Simulation summary

compound  case  functional  remark  diagonal component of the surface stress tensor along the 14.66 Å cell edge (tension positive) [N/m]  tension-positive surface stress at right angles to the cell's 14.66 Å side [N/m]  absolute off-diagonal component of the surface stress tensor, with one axis along the 14.66 Å cell edge [N/m]
freestanding (111)-oriented monoclinic ZrO₂ (P21/c) thin film with a thickness of 5 cation layers  2×1 surface cell, no adsorbates  r2SCAN+rVV10  not checked against measurements  4.40  1.80  1.38